Calculated properties

SrS₂O₆ (R3) by PBEsol (remark: doubtful) => harmonic mean of the directional hole effective masses 2.310 m₀